Computed values

1. ScHfN$_{2}$ (#123), (001) slab: DFT-PBEsol surface formation energy 1.62 J/m²
2. MnCd$_{5}$In (#1), (2-10) slab: DFT-r2SCAN surface formation energy 0.40 J/m²
3. zinc telluride (#216), (100) slab: DFT-r2SCAN surface formation energy 0.45 J/m² [measured: ZnTe (F-43m): surface energy = 0.56 J/m² ((110) face, fracture energy, fracture experiments)]
4. Rb$_{2}$GeBr$_{4}$ (#62), (001) slab: DFT-r2SCAN surface formation energy 0.13 J/m²
5. Si$_{2}$O(BO$_{3}$)$_{2}$ (#150), (0001) slab: DFT-r2SCAN surface formation energy 0.88 J/m²
6. La4Sc4AsSe10Br (P1), (100) surface: DFT-r2SCAN surface formation energy 0.61 J/m²
7. Be$_{5}$Sb$_{2}$Te$_{4}$ (#62), (010) slab: r²SCAN+rVV10 surface formation energy 0.64 J/m²
8. ordered Ga$_{0.25}$Al$_{1.75}$O$_{3}$ (#148), (0001) slab: DFT-r2SCAN surface formation energy 1.70 J/m²